Simulation summary

At the DFT-r2SCAN level, Mg4O9Sb2 in P-1 shows an average QTAIM atomic volume of Mg of 4.7 Å3, an average QTAIM atomic volume of Sb of 9.2 Å3 and an average QTAIM atomic volume of O of 14.0 Å3.
At the DFT-r2SCAN level, Cu2Ge2La in I4/mmm shows an average QTAIM atomic volume of La of 21.5 Å3, an average QTAIM atomic volume of Cu of 14.6 Å3 and an average QTAIM atomic volume of Ge of 19.9 Å3.
At the DFT-r2SCAN level, Mn6RhRu in P4/mmm shows a log-log slope of magnetic moment versus volume of 0.72 and a B of 120 GPa.
According to DFT-r2SCAN, ZrRu2Si2 in I4/mmm has an average Zr Bader charge of 1.79 e, an average Ru Bader charge of -1.27 e and an average Si Bader charge of 0.37 e.